Calculated properties

| Formula | Symmetry | Case | Method | Remark | Result |
|---|---|---|---|---|---|
| trigonal La3P2S | P-3m1 | - | DFT (PBEsol) | - | C33 118.8 GPa; C44 65.61 GPa; Poisson's ratio (Hill) 0.260; longitudinal wave velocity of the polycrystalline aggregate 5.143 km/s; transverse elastic wave velocity in the polycrystal 2.930 km/s; θ_D from the mean sound velocity 327.2 K |
| hexagonal TaNiGe | P-62m | neutral vacant nickel site, 27-atom supercell | HSE06 hybrid DFT | - | N(E) within ~0.4 eV of E_F 0.383 states/eV per atom |
| tetragonal Sr5Au4Ge(101) | P4/mmm | 11.0 Å thick film | DFT (PBEsol) | - | E_surf 0.81 J m-2 |
| trigonal Ba3InSb2O9 | P-3m1 | neutral vacant antimony site, 45-atom supercell, referenced to the pure elements | mBEEF | doubtful: it includes the strain energy of another functional's geometry | E_form 5.30 eV |